Computed values

Compound & System & Method & Remark & O 1s initial-state shift vs. the substrate line [eV] \\
\hline
hydroxylated hexagonal La2O3(0001), with 10.0 OH per nm² & surface O atom (bonded to 2 H and 2 La; donating an H bond to Cl, donating an H bond to O; 0.2 Å above the adsorbate-free surface's top heavy atom) beside intact adsorbed MoO2Cl2, coverage 0.83 per nm² & r2SCAN ΔSCF on r2SCAN+rVV10 geometries & its lab check passed, but had no case like this; one of several forms of this termination; the surface is metastable, as it has a lower form; partly dissociated, with a bond stretched by over 18%; the substrate's O line converged slowly; a bond of the surface opens & 2.20 \\